Calculated properties

rev-vdW-DF2//r²SCAN+rVV10 run on I adsorbed on clean Ge(100)-p(2×2) with tilted dimers, 4.7 atoms/nm², reaction I(g) → I(surface), 1.28 nm² cell (remark: r2SCAN+rVV10 missed its lab check on metals) finished: mean reaction energy (from zero up to this coverage) = -2.54 eV
rev-vdW-DF2//r²SCAN+rVV10 run on F-covered Si(111) at 7.8 F atoms/nm², starting from the clean (2×2) reconstruction with adatoms and rest atoms, reaction F(g) → F(surface), 1.53 nm² cell (remark: r2SCAN+rVV10 missed its lab check on metals; a rebuilt layer, which a real surface needn't reach) finished: mean reaction energy (from zero up to this coverage) = -5.65 eV
RPBE//r²SCAN+rVV10 run on initially bare 4H-SiC(11-20), after adsorbing 18.6 F per nm², reaction F(g) → F(surface), 1.07 nm² cell (remark: r2SCAN+rVV10 missed its lab check on metals; a rebuilt layer, which a real surface needn't reach) finished: mean reaction energy (from zero up to this coverage) = -4.70 eV
rev-vdW-DF2//r²SCAN+rVV10 run on initially bare tetragonal SrTiO3(001), SrO-ended, after replacing 7.4 O per nm² by S, reaction O(surface) + 1/2 S2(g) → S(surface) + 1/2 O2(g), 1.21 nm² cell (remark: not checked against measurements; a rebuilt layer, which a real surface needn't reach) finished: mean reaction energy (from zero up to this coverage) = 1.46 eV
r²SCAN+rVV10 run on β-Si3N4(10-10) surface bearing 4.5 NH2 and 4.5 NH per nm², with 4.5 HF per nm² adsorbed, reaction HF(g) → HF(surface, split or whole), 1.32 nm² cell (remark: not checked against measurements) finished: mean reaction energy (from zero up to this coverage) = -1.54 eV, mean reaction energy (from 3.0 per nm² up to this coverage) = -1.47 eV
RPBE//r²SCAN+rVV10 run on initially clean Ir(100) after adsorption of 13.6 S atoms per nm², reaction H2S(g) → S(surface) + H2(g), 1.18 nm² cell (remark: r2SCAN+rVV10 missed its lab check; a rebuilt layer, which a real surface needn't reach) finished: mean reaction energy (from zero up to this coverage) = -0.59 eV
rev-vdW-DF2//r²SCAN+rVV10 run on initially clean Rh(100) after adsorption of 10.5 H atoms per nm², reaction H(g) → H(surface), 1.15 nm² cell (remark: r2SCAN+rVV10 missed its lab check; r2SCAN+rVV10's magnetism here may be an artefact) finished: mean reaction energy (from zero up to this coverage) = -2.93 eV
HSE06//r²SCAN+rVV10 run on GaN(10-10) passivated by one NH2 on each outermost Ga and one H on each outermost N, with 4.1 HCl per nm² adsorbed, reaction HCl(g) → HCl(surface, split or whole), 0.99 nm² cell (remark: not checked against measurements) finished: mean reaction energy (from zero up to this coverage) = -1.43 eV, mean reaction energy (from 2.0 per nm² up to this coverage) = -1.38 eV
r²SCAN+rVV10 run on initially clean Au(111) after adsorption of 10.3 O atoms per nm², reaction O(g) → O(surface), 0.87 nm² cell (remark: this method missed its lab check; a rebuilt layer, which a real surface needn't reach) finished: mean reaction energy (from zero up to this coverage) = -3.01 eV
r²SCAN+rVV10 run on rearranged form of bare C54-TiSi2(001), after adsorbing 11.5 O per nm², reaction 1/2 O2(g) → O(surface), 1.57 nm² cell (remark: not checked against measurements; a rebuilt layer, which a real surface needn't reach; r2SCAN+rVV10's magnetism here may be an artefact) finished: mean reaction energy (from zero up to this coverage) = -4.21 eV, mean reaction energy (from 7.7 per nm² up to this coverage) = -4.18 eV